Simulation summary

Crystal; Case; Theory; Remark; Mean formation energy per adsorbate (4.1 per nm², against CH4(g), NH3(g) and H2(g)) [eV]
(CH3)3CN(ads) layer on TaN(10-11) (ε phase, N-term.); slab area 1.96 × 10⁻¹⁴ cm² per cell; rev-vdW-DF2; "not checked against measurements; a forced packing, past saturation"; 1.56